Computed values

We ran TPSS on KGaTe2 (space group I-42d, tetragonal) and found that its computed band gap is 1.54 eV.
When Ag2HgZrS2Te2 (space group C2, monoclinic) is calculated with evGW0@r²SCAN, the computed band gap is 1.29 eV.
We ran evGW@r²SCAN on InGaAl8As4P6 (space group Pm, monoclinic) and found that its computed band gap is 2.10 eV.
We ran hybrid DFT (HSE06) on W3Mo4 (space group I4/mmm, tetragonal) and found that its computed band gap is 0.00 eV.